First-principles data

cubic ScPt (110) on cubic MgAu (110) by r²SCAN+rVV10 → work of separation per unit area 2.53 J m-2, shortest film–substrate distance 2.86 Å, ΔΦ (ScPt relative to MgAu) -0.44 eV
rhombohedral NaScO<sub>2</sub> (0001) on hexagonal BN (0001) by r²SCAN+rVV10 → work of separation per unit area 0.28 J m-2, shortest film–substrate distance 2.66 Å, dipole-induced potential shift at the interface 0.17 eV
orthorhombic PbCl<sub>2</sub> (001) on monoclinic La<sub>2</sub>SiO<sub>5</sub> (100) by r²SCAN+rVV10 → work of separation per unit area 0.89 J m-2, shortest film–substrate distance 2.32 Å, dipole-induced potential shift at the interface 1.40 eV
Fm-3m NdTe(100) on P-6m2 TaN(10-10) by r²SCAN+rVV10 → work of separation per unit area 1.75 J m-2, shortest film–substrate distance 2.55 Å, ΔΦ (NdTe relative to TaN) -2.56 eV
Bi (0001) bonded to TaC (001) by r²SCAN+rVV10 → interface separation energy 0.71 J m-2, adhesion work (no more than twice the surface energy of the metal) 0.62 J m-2, contact angle (CA) 0 degrees, vertical distance across the interface 2.91 Å
Pm-3m ZrRu(100) on Ccce AuSn4(010) by r²SCAN+rVV10 → work of separation per unit area 3.01 J m-2, shortest film–substrate distance 2.73 Å, ΔΦ (ZrRu relative to AuSn<sub>4</sub>) -0.27 eV
rhombohedral RbTbSe<sub>2</sub> (0001) on hexagonal BN (0001) by r²SCAN+rVV10 → work of separation per unit area 0.18 J m-2, shortest film–substrate distance 3.34 Å, dipole-induced potential shift at the interface -0.03 eV
hexagonal ZnS (10-10) [4H polytype] on stannite-type Ag<sub>2</sub>ZnSnS<sub>4</sub> (110) by r²SCAN+rVV10 → work of separation per unit area 0.48 J m-2, shortest film–substrate distance 2.28 Å, dipole-induced potential shift at the interface -0.22 eV
Ru(0001) on YAlO3(100) (orthorhombic perovskite structure) by r²SCAN+rVV10 (remark: this method failed a lab check: a work of adhesion's change between two substrates) → interface separation energy 1.59 J m-2, adhesion work (no more than twice the surface energy of the metal) 1.59 J m-2, contact angle (CA) 121 degrees
cubic AlAs (110) on GaSe (0001) (P6<sub>3</sub>/mmc) by r²SCAN+rVV10 → work of separation per unit area 0.19 J m-2, shortest film–substrate distance 3.57 Å, dipole-induced potential shift at the interface 0.02 eV
cubic MgPd (100) on β-Mn-type Mo<sub>3</sub>Al<sub>2</sub>C (100) by r²SCAN+rVV10 → work of separation per unit area 4.15 J m-2, shortest film–substrate distance 2.04 Å, ΔΦ (MgPd relative to Mo<sub>3</sub>Al<sub>2</sub>C) 0.21 eV
monoclinic Cu<sub>6</sub>Sn<sub>5</sub> (001) on CsCl-type TbMg (110) by r²SCAN+rVV10 → work of separation per unit area 2.55 J m-2, shortest film–substrate distance 2.51 Å, ΔΦ (Cu<sub>6</sub>Sn<sub>5</sub> relative to TbMg) 0.82 eV
P-3m1 SrZn2As2(10-11) on Fm-3m MgO(100) by r²SCAN+rVV10 → work of separation per unit area 0.49 J m-2, shortest film–substrate distance 2.24 Å, dipole-induced potential shift at the interface 0.78 eV
Bi (0001) bonded to MoN (10−10) by r²SCAN+rVV10 → interface separation energy 0.70 J m-2, adhesion work (no more than twice the surface energy of the metal) 0.62 J m-2, contact angle (CA) 0 degrees, vertical distance across the interface 2.22 Å
Pm-3m BaSnO3(110) on C2/m AlWO4(20-1) by r²SCAN+rVV10 → work of separation per unit area 0.72 J m-2, shortest film–substrate distance 1.84 Å, dipole-induced potential shift at the interface -0.69 eV
P-3m1 HfS2(0001) on C2/m AlNbO4(001) by r²SCAN+rVV10 → work of separation per unit area 0.31 J m-2, shortest film–substrate distance 3.08 Å, dipole-induced potential shift at the interface -0.13 eV